Within r²SCAN, Y3Mg3Pt2Cu (P-62m) is found to have a width of the hyperbolic region of 0.00 eV.

the Sc-Ru-Al compound ScRu3Al2 (Cmmm, No. 65) was studied in r²SCAN, where its width of the hyperbolic region equals 0.00 eV.

the Pu-Ga compound PuGa (Immm, No. 71) was studied in r²SCAN, where its width of the hyperbolic region equals 0.00 eV.

Fe3CuAl4 (P4/mmm) was studied in r²SCAN, where its width of the hyperbolic region equals 0.00 eV.